formula  space group  case  method  ionisation energy [eV]
Sn2CaTe3  -  (001)-oriented film, roughly 13 Å in thickness, a {110} face of the cubic parent, outermost tellurium substituted with selenium  HSE06  5.4
BaAs3  P21/c  (010) surface, 7.8 Å film  PBEsol  3.8
Ca2SF2  -  (11-20)-oriented film, roughly 10 angstroms thick, using the ordered phase's crystallographic axes, outermost calcium atoms replaced by lead  HSE06  5.5
InSiS3  C2/m  2D form, 2-layer  PBEsol+D3(BJ)  5.7
AgScTe2(11-20) surface  R3m  film thickness 6.3 Å  PBEsol  5.2
Sn4TiS8Se2  C2/m  2D form, number of layers: 1  LDA  6.3
Ba2CdAsBi  Cmc21  (110) surface, 9.1 Å film  HISS  2.9
InCa3N3(0001) surface  P6_3/m  film thickness 10.0 Å  rMS-RPBEl  3.8
Cu2BaTe2(010) surface  Pnma  film thickness 4.4 Å  r2SCAN  3.9
LuYO4  -  (010) film, about 7 Å thick (on the ordered crystal's own axes), with Sc for the outermost Lu  TM  4.3
ordered Tl2S0.5Se0.5(010) surface  C2/m  film thickness 6.5 Å  HSE06  4.3
Al2SiSe(110) surface  I-42d  film thickness 10.1 Å  LDA  5.3